Calculated properties

With r²SCAN, we obtain for AlGaN₂ (0001) covered by Hf₂Ni an interface energy of -1.32 J/m². With r2SCAN with HSE06 band edges, we obtain for a-ZrO₂ covered by Pt₃Ca (remark: a learned potential made the glass; doubtful) a hole barrier of 3.778 eV. With r2SCAN+rVV10 with HSE06 band edges, we obtain for the monoclinic TaSe₃ (102̄)/orthorhombic Ag₂GeS₃ (100) interface (remark: this method failed a lab check: a barrier's change between two metals on one substrate) an electron barrier of 0.80 eV and a hole barrier of 0.82 eV. With HSE, we obtain for I-42d CdSnP2(100) on P-4m2 AlInP2(001) [zincblende (100)], fit 4 (remark: not checked against measurements) a valence offset (film less substrate) of 0.24 eV and a conduction offset (film less substrate) of -0.74 eV. Calculations on cubic ZrMo₂ (110) deposited on TiSi₂ (021) (Cmcm) with r2SCAN+rVV10 yield a work of separation of 4.55 J/m², a shortest distance across of 2.41 Å and a contact potential of -1.08 eV. With r²SCAN, we obtain for ZnTe (110) covered by ScGa an interface energy of 0.08 J/m². Calculations on NiAl(110) on CaZrO3(001) (orthorhombic perovskite structure) with r2SCAN+rVV10 yield a spacing of 2.15 Å. With r2SCAN+rVV10, we obtain for NiAl(110) on B-ended ScB2(11−21) (aluminium diboride structure) a work of separation of 3.47 J/m², a work of adhesion (at most twice the metal's surface energy) of 3.47 J/m², a contact angle of 43 degrees and a spacing of 1.54 Å.